Calculated properties

a-HfO₂, initially bare, after adding HF at 10.0 nm⁻², recoil ejection of H from the surface, PKA: H with 1 H–F bond to the surface, depth from topmost atom: 2.12 Å, E_PKA = 7.709 eV, direction: outward normal, cell: 1.19 nm², temperature: 0 K, one trajectory by r²SCAN molecular dynamics (remark: a learned potential made the glass) => H kinetic energy perpendicular to the surface at 1.42 fs 7.12 eV, H kinetic energy perpendicular to the surface at 2.96 fs 5.26 eV, H kinetic energy perpendicular to the surface at 4.82 fs 2.74 eV, H kinetic energy perpendicular to the surface at 7.19 fs 1.18 eV, H kinetic energy perpendicular to the surface at 11.53 fs 0.42 eV, H kinetic energy perpendicular to the surface at 18.55 fs 0.22 eV
Si0.5Ge0.5(100)-(2×1), with one H on each dimer atom, then modified (added HCl: 2.4 per nm²), recoil ejection of H from the surface, kick along the outward normal to the H atom, which has 1 H-Ge bond to the surface and lies 1.84 Å below the highest atom, 1.22 nm² cell at 0 K, one trajectory after a recoil of 3.322 eV by r²SCAN molecular dynamics => H kinetic energy perpendicular to the surface at 2.26 fs 2.29 eV, H kinetic energy perpendicular to the surface at 5.28 fs 0.99 eV, H kinetic energy perpendicular to the surface at 9.81 fs 0.45 eV, H kinetic energy perpendicular to the surface at 16.26 fs 0.22 eV, H kinetic energy perpendicular to the surface at 24.59 fs 0.14 eV